Simulation summary

B$_2$MnTa$_2$ [P4/mbm] by r2SCAN meta-GGA => G 205 GPa, Young's modulus of elasticity 485 GPa
SrGa4O7 [C2/c] by r2SCAN meta-GGA => G 37 GPa, Young's modulus of elasticity 100 GPa